First-principles data

1. CaH₄ZnO₄, 2D sheet, -0.5% biaxial strain in its plane: WC theoretical smallest direct gap 2.986 eV
2. CuAu-ordered In₀.₅Ga₀.₅P (P-4m2), -2% biaxial strain in the (001) plane: DFT (PBE) strain normal to the (001) plane 1.851 %
3. Cu3Au-type PdCu₃, started as P4/mmm (form 2): r2SCAN meta-GGA (remark: doubtful: it includes the strain energy of another functional's geometry) energy relative to the P4/mmm (form 1) structure 3.63 meV/atom
4. LuCu₂Li (Fm-3m), on the lattice of LuCu2In: vdW-DF-cx (remark: without LO-TO splitting) highest zone-center phonon frequency 342 cm-1
5. ordered In₀.₅Ga₀.₅N (P3m1), -1.5% biaxial strain in the (11-20) plane: PET-OMAD-S (machine-learned potential) volume 13.2 Å³/atom
6. K₂WAgBr₆ (Fm-3m): vdW-DF-C09 volume 29.1 Å³/atom
7. Ba₂FeNbO₆ (P4/mmm), spins alternating (110) planes: HSE03 largest spin moment on one atom 4.124 μB
8. Cd₅ZnS₆ (R3): PBE+D3(BJ) hole mass (harmonic mean over directions) 0.357 m_e
9. Ga₂NAs (P3m1), -2.4% biaxial strain in the (0001) plane: DFT (PBEsol) strain normal to the (0001) plane 1.270 %
10. FeB-type TiSi, at 7.5 GPa: DFT (PBEsol) longest distance from Si to its first shell of neighbours 2.699 Å, change in volume -4.328 %
11. Ge5Sn (R32): DFT (PBE) formation energy 0.34 eV/atom
12. K₂SbNbO₆ (P4/mmm): r2SCAN meta-GGA theoretical smallest direct gap 1.765 eV